Simulation summary

At the PBEsol level, chalcopyrite SnZnP2 (biaxially strained by +2% in the (001) plane, cell otherwise fixed) shows a strain energy of 8.366 meV/atom and an average in-plane stress (tensile positive) of 2.977 GPa.
According to EAM (force field), trigonal intermetallic Pt3CuAl2 (P3m1, trigonal) ((0001) in-plane biaxial strain of +3.6%) (remark: doubtful: it relaxed to a cell whose proportions differ from the given one's by over 8%) has a strain energy of 31.42 meV/atom and an average in-plane stress (tensile positive) of 8.767 GPa.
At the PBEsol level, triclinic Al2ZnSeTe3 (P1, triclinic) (-1.5% strain applied along the [001] axis) shows a strain energy of 1.107 meV/atom and a stress along the uniaxial loading direction (positive for tension) of -0.835 GPa.
At the vdW-DF-C09 level, rhombohedral aluminum rhodium fluoride AlRhF6 (R-3, rhombohedral) (-3% strain applied along the [1-100] axis) shows a strain energy of 2.886 meV/atom and a stress along the uniaxial loading direction (positive for tension) of -2.905 GPa.
According to PBEsol, monoclinic NiP2 ((010) in-plane biaxial strain of +3%) has a strain energy of 20.09 meV/atom and an average in-plane stress (tensile positive) of 7.271 GPa.
At the PBEsol level, orthorhombic ordered Ge0.25Si0.75 (Cmcm, orthorhombic) ((001) in-plane biaxial strain of -2.25%) shows a strain energy of 13.04 meV/atom and an average in-plane stress (tensile positive) of -4.575 GPa.
At the PBEsol level, cubic strontium aluminum niobium oxide Sr2AlNbO6 (Fm-3m, cubic) (+3% strain applied along the [111] axis) shows a strain energy of 9.217 meV/atom and a stress along the uniaxial loading direction (positive for tension) of 8.326 GPa.
At the PET-OMat-S (machine-learned potential) level, trigonal intermetallic TiNbNi2Zn2 (P-3m1, trigonal) (under uniaxial strain of +2% in the [1-100] direction, other dimensions fixed) shows a strain energy of 4.152 meV/atom and a stress along the uniaxial loading direction (positive for tension) of 4.699 GPa.
According to LDA, trigonal potassium silver iridium chloride K2AgIrCl6 (P-3m1, trigonal) (-0.5% strain applied along the [1-100] axis) has a strain energy of 0.090 meV/atom and a stress along the uniaxial loading direction (positive for tension) of -0.146 GPa.
According to r2SCAN, rhombohedral Ga3In2P3As2 (R3m, rhombohedral) ((11-20) in-plane biaxial strain of +1%) has a strain energy of 2.239 meV/atom and an average in-plane stress (tensile positive) of 1.514 GPa.
According to rVV10, rhombohedral SnScSbTe4 (R3m, rhombohedral) (-1% strain applied along the [0001] axis) has a strain energy of 0.449 meV/atom and a stress along the uniaxial loading direction (positive for tension) of -0.452 GPa.
According to BLYP, monoclinic CdAg2GeSe2Te2 (C2, monoclinic) (-0.5% strain applied along the [010] axis) has a strain energy of 0.062 meV/atom and a stress along the uniaxial loading direction (positive for tension) of -0.120 GPa.
At the vdW-DF-cx level, FrKI2 (R-3m) (+1.5% biaxial strain in the (0001) plane) shows a strain energy of 0.749 meV/atom and an average in-plane stress (tensile positive) of 0.156 GPa.
At the r2SCAN+D3(BJ) level, orthorhombic B2S3 (Cmc21, orthorhombic) (+0.5% strain applied along the [100] axis) shows a strain energy of 0.198 meV/atom and a stress along the uniaxial loading direction (positive for tension) of 0.891 GPa.
According to PBEsol, hexagonal copper fluoride CuF3 (P6322, hexagonal) ((10-10) in-plane biaxial strain of -1%) has a strain energy of 1.004 meV/atom and an average in-plane stress (tensile positive) of -1.500 GPa.
According to PBEsol+U, wakefieldite (VYO4) ((001) in-plane biaxial strain of -1.5%) has a strain energy of 4.822 meV/atom and an average in-plane stress (tensile positive) of -4.052 GPa.
At the MACE-MPA-0 (machine-learned potential) level, wurtzite BeO (P63mc, hexagonal) (+1% strain applied along the [11-20] axis) shows a strain energy of 0.716 meV/atom and a stress along the uniaxial loading direction (positive for tension) of 3.223 GPa.
At the GFN1-xTB (tight binding) level, Ga2AlP3 (I-4m2) (-0.75% biaxial strain in the (001) plane) shows a strain energy of 0.826 meV/atom and an average in-plane stress (tensile positive) of -0.808 GPa.
According to r2SCAN, cubic lithium nitride Li3N (Pm-3m, cubic) (-2% strain applied along the [001] axis) has a strain energy of 3.023 meV/atom and a stress along the uniaxial loading direction (positive for tension) of -2.860 GPa.
According to MACE-MPA-0 (machine-learned potential), monoclinic rubidium lithium thorium oxide Rb2Li2ThO4 (C2/m, monoclinic) ((010) in-plane biaxial strain of +0.75%) has a strain energy of 0.673 meV/atom and an average in-plane stress (tensile positive) of 0.843 GPa.
At the PBEsol level, cubic ordered Mg0.75Hg0.25S (P-43m, cubic) (biaxially strained by +3% in the (110) plane, cell otherwise fixed) shows a strain energy of 15.99 meV/atom and an average in-plane stress (tensile positive) of 3.540 GPa.
At the MACE-MPA-0+D3(BJ) (machine-learned potential) level, trigonal titanium tin sulfide TiSnS4 (P-3m1, trigonal) (biaxially strained by +2.25% in the (0001) plane, cell otherwise fixed) shows a strain energy of 11.04 meV/atom and an average in-plane stress (tensile positive) of 3.670 GPa.
At the PBEsol+D3 level, CdHg2ZnTe4 (P-4m2) (+2% biaxial strain in the (110) plane) shows a strain energy of 3.130 meV/atom and an average in-plane stress (tensile positive) of 0.786 GPa.
At the PET-OMat-S (machine-learned potential) level, rhombohedral cesium osmium fluoride CsOsF6 (R-3, rhombohedral) (+3% strain applied along the [1-100] axis) shows a strain energy of 1.708 meV/atom and a stress along the uniaxial loading direction (positive for tension) of 0.524 GPa.